r²SCAN+rVV10 run on single Ru adatom on the Cu(100) surface alloy with 25 at.% Mg in the outermost layer (remark: the adatom is metastable, as it's lower once it enters or rearranges the surface; the added element's arrangement is assumed) finished: d(ad–Cu), shortest, most stable site = 2.40 Å, elevation above the unadsorbed surface's outermost atom at the energetically lowest site = 1.31 Å, Bader charge q in the most favorable site = -0.44 e, absolute Hirshfeld spin moment of the adatom at its most stable site = 2.11 Bohr magnetons